First-principles data

Formula & Symmetry & measured & Theory & Remark & Polycrystalline longitudinal sound velocity [km/s] & Polycrystalline shear wave velocity [km/s] & Debye temperature (elastic) [K] \\
\hline
MgZnAg4Si2S8 & Amm2, no. 38 & - & DFT (PBEsol) & - & 4.793 & 2.165 & 265.1 \\
Mg6Bi2N & Fm-3m & - & PET-MAD-S 1.6 (machine-learned potential) & - & 3.917 & 2.030 & 247.5 \\
AlIn2GaP3Sb & Pm, no. 6 & - & SevenNet-0 (machine-learned potential) & - & 4.387 & 2.243 & 253.6 \\
MgPtIn & F-43m, no. 216 & - & SevenNet-l3i5 (machine-learned potential) & - & 3.375 & 1.247 & 151.2 \\
Al2B4AsP3Sb2 & Cm & - & PET-OMAD-S (machine-learned potential) & - & 6.602 & 3.796 & 489.1 \\
Sc6Co3AsP2 & C2, no. 5 & - & DFT (PBEsol) & - & 6.275 & 3.488 & 456.4 \\
TaNb2Si5Ge & P1, no. 1 & - & DFT (PBEsol) & - & 7.180 & 4.432 & 595.5 \\
LiPtSn & F-43m & - & SevenNet-l3i5 (machine-learned potential) & - & 3.388 & 1.275 & 158.9 \\
ordered Sr2.5Ca0.5Sn5 & Amm2, no. 38 & - & DFT (PBEsol) & - & 3.371 & 1.928 & 205.9 \\
CrPt3 & P6_3/mmc, no. 194 & - & DFT (PBEsol) & - & 4.497 & 2.106 & 290.2 \\
WIrRhAl & I4/mmm & - & DFT (PBEsol) & - & 5.763 & 3.312 & 455.4 \\
gamma′-Ni3Al & Pm-3m & Debye temperature 360 K (X-ray diffraction) & PET-OMat-S (machine-learned potential) & - & 6.296 & 3.344 & 496.8 \\
ordered KI0.25Cl0.75 & Pm-3m, no. 221 & - & DFT (LDA) & - & 3.631 & 1.970 & 207.0 \\
Fe4PtNi & Pmmm, no. 47 & - & DFT (r2SCAN) & doubtful: it relaxed to a cell whose proportions differ from the given one's by over 8% & 5.177 & 2.539 & 366.0 \\
In3GaAl3N7 & Cm, no. 8 & - & PET-OMAD-S (machine-learned potential) & - & 6.891 & 3.719 & 531.4 \\
ordered ZrSi0.25Ge1.75 & Cm, no. 8 & - & DFT (PBEsol) & - & 5.712 & 3.412 & 432.5 \\
BaSrMgS2I2 & I4mm & - & N12 & - & 3.520 & 1.971 & 210.3 \\
BaSrIn2P2 & Imma, no. 74 & - & DFT (r2SCAN) & - & 3.728 & 2.172 & 227.8 \\
Mg3ZnLa4Sn4 & C2/m, no. 12 & - & DFT (PBEsol) & doubtful: it relaxed to a cell whose proportions differ from the given one's by over 8% & 4.130 & 2.396 & 263.0 \\
InAlGa2P3Sb & Pm, no. 6 & - & PET-OMAD-S (machine-learned potential) & - & 4.991 & 2.723 & 315.7 \\
CrCoIr2 & P4/mmm, no. 123 & - & DFT (PBEsol) & - & 6.001 & 3.568 & 507.5 \\
Zn4SeTe2S & Cm & - & DFT (PBEsol) & - & 4.168 & 2.205 & 253.6 \\
Ta3MoW2Al2 & I4mm, no. 107 & - & DFT (PBEsol) & - & 4.823 & 2.398 & 316.5 \\
NaAg3ZrSe3S & R3m & - & DFT (PBEsol) & - & 3.203 & 1.519 & 171.6 \\